Computed values

According to HSE06 hybrid DFT, Au on Ti's site in tetragonal SrTiO3 in I4/mcm (charge -2, spin 1/2, about C1 symmetry, nucleus: Ti with 6 O at 1.82 to 2.07 Å, 3.9 Å from the atom with the most spin) (remark: hardly checked against measurements for such a metal; this charge is never the stable one; some of the distortion may be the host's own) has a principal value of A(⁴⁷Ti) with the smallest magnitude of -4.12 MHz, an intermediate-magnitude principal value of the ⁴⁷Ti hyperfine tensor of -4.43 MHz, a principal value of A(⁴⁷Ti) with the largest magnitude of -7.87 MHz and a core spin-polarisation contribution to the ⁴⁷Ti Fermi contact term of 1.83 MHz.